Calculated properties

(100)-oriented Si0.5Ge0.5 in the 2×1 dimer reconstruction with one chemisorbed H at every dimer atom, C atom (in C4F6; bonded to 2 F and C, and to Ge of the surface) of reacted hexafluorobutadiene (inserted into a surface Ge-Si bond), surface coverage 0.82 nm⁻² | HSE06 ΔSCF on r2SCAN+rVV10 geometries (remark: its lab check passed, but had no case like this; one random arrangement of the alloy; other products may be lower) | C 1s core ionization energy (relative to the vacuum level of the surface with no adsorbate, calibrated using one experimental peak): 293.62 eV